Simulation summary

bixbyite In2O3 (Ia-3), Zn on In's site next to a vacancy of In, charge -1, spin 1/2, on the In site with 6 O at a mean 2.18 Å and the In site with 6 O at a mean 2.19 Å, about C1 symmetry, nucleus: In with 5 O at 2.09 to 2.20 Å, 3.36 Å from the atom with the most spin; PBEsol on HSE06 geometries; quadrupolar coupling constant CQ of ¹¹⁵In 296 MHz; site spin magnetisation (Voronoi-cell integration) 0.001 electrons
InGaZnO4 (P2/m), Zn on In's site, Ga and Zn ordered in rows, charge +1, spin 1, on the In site with 6 O at a mean 2.19 Å, about Cs symmetry, nucleus: In with 6 O at 2.16 to 2.23 Å, 3.86 Å from the atom with the most spin, mean of 2 alike; r2SCAN on HSE06 geometries; quadrupolar coupling constant CQ of ¹¹⁵In 141 MHz; site spin magnetisation (Voronoi-cell integration) -0.002 electrons